First-principles data

According to PET-OMAD-S (machine-learned potential), ordered Mg0.5Zn0.5Te (I-42d) (-1% (110) biaxial strain) has a strain energy of 1.245 meV per atom and an average in-plane stress (σ_xx + σ_yy)/2 (tensile > 0) of -0.671 GPa. At the rVV10 level, lithium fluorosulfonate (C2/m) (-0.75% (001) biaxial strain) shows a strain energy of 0.253 meV per atom and an average in-plane stress (σ_xx + σ_yy)/2 (tensile > 0) of -0.431 GPa. At the MACE-MPA-0 (machine-learned potential) level, Ba2OsBiO6 (R-3) (-1.5% strain applied along the [1-100] axis) (remark: not the ground state; doubtful: the cells may differ in a second way, such as a distortion that only some of them made, so their differences needn't come from the stated change) shows a strain energy of -0.001 meV per atom and a tension-positive uniaxial stress of -0.008 GPa. According to MACE-MPA-0 (machine-learned potential), CrB-type nickel monoboride (-1.5% strain applied along the [010] axis) has a strain energy of 2.088 meV per atom and a tension-positive uniaxial stress of -5.684 GPa. According to r2SCAN, Sr2MgSb2 (Cmc2_1) (-0.8% strain applied along the [001] axis) has a strain energy of 0.189 meV per atom and a tension-positive uniaxial stress of -0.224 GPa. According to HSE06+D3(BJ), Sn2SSeTe2 (P3m1) ((0001)-plane biaxial strain: +2%, cell clamped out of plane) has a strain energy of 8.061 meV per atom and an average in-plane stress (σ_xx + σ_yy)/2 (tensile > 0) of 2.437 GPa. According to PET-OMat-S (machine-learned potential), Ga3VO7 (R3m) (-1% (11-20) biaxial strain) has a strain energy of 1.529 meV per atom and an average in-plane stress (σ_xx + σ_yy)/2 (tensile > 0) of -1.972 GPa. According to r2SCAN, KSr2O6I (R-3) (-1.5% (11-20) biaxial strain) has a strain energy of 2.440 meV per atom and an average in-plane stress (σ_xx + σ_yy)/2 (tensile > 0) of -1.741 GPa. According to MACE-MPA-0 (machine-learned potential), Sr2TaNO3 (Cmcm) (-3.6% (010) biaxial strain) has a strain energy of 29.43 meV per atom and an average in-plane stress (σ_xx + σ_yy)/2 (tensile > 0) of -9.152 GPa. At the r²SCAN+rVV10 level, CaGe3S4 (Pm) (+1.2% biaxial strain in the (010) plane) shows a strain energy of 1.414 meV per atom and an average in-plane stress (σ_xx + σ_yy)/2 (tensile > 0) of 0.891 GPa. According to Hartree-Fock, HgZn4Se2Te3 (R3m) (-1.2% strain applied along the [11-20] axis) has a strain energy of 0.866 meV per atom and a tension-positive uniaxial stress of -0.780 GPa. According to r2SCAN, zirconium germanate (Cmmm) (-1.5% (010) biaxial strain) has a strain energy of 11.70 meV per atom and an average in-plane stress (σ_xx + σ_yy)/2 (tensile > 0) of -11.09 GPa.